First-principles data

According to DFT-r2SCAN, a germanium dangling bond back-bonded to three O atoms with an H atom added, near the interface of GeO2 on germanium(001) (3.6 Å deep in a-GeO2, measured from interface 2) (remark: one site in one model; shallow levels aren't counted; a lower structure may be missing) has a stable charge q for E_V ≤ E_F ≤ E_C of Ge of 0.00 e.
At the DFT-r2SCAN level, H interstitial close to the Ge(001)/Al2O3 interface (1.8 Å into the amorphous Al2O3 from interface 1, the upper (001) face of Ge against Al2O3, bonded to 1 O at charge +1, bonded to 1 O at charge -1) (remark: one site in one model; shallow levels aren't counted) shows a stable charge q for E_V ≤ E_F ≤ E_C of Ge of 1 e.
At the DFT-HSE06 level, vacant O site near the junction of HfO2 with the (001) surface of Ge (0.4 Å into amorphous HfO2 from interface 1, the upper Ge(001) face against HfO2) (remark: one site in one model; shallow levels aren't counted) shows a stable charge q for E_V ≤ E_F ≤ E_C of Ge of 0.00 e.